Within ωB97X-D3(BJ), the gas-phase oxidative addition of HBr to Ni(CO)3 to form NiHBr(CO)3 is found to have a first reactant's Hirshfeld charge on nickel of -0.04 e, a R_Br–H (reacting bond in reactant 2) of 1.42 Å, a Mayer bond index for the Br-H bond that reacts in the second reactant of 0.99 and a Br Hirshfeld charge (reactant 2) of -0.10 e.